Computed values

- individual Sn adatom at the Zn(0001) B-step with triangular microfacets: DFT-PBEsol (remark: the same calculation in r2SCAN+rVV10 missed its lab check on metal adatoms) E_ads at the step foot (vs. free atom, negative = bound) -3.623 eV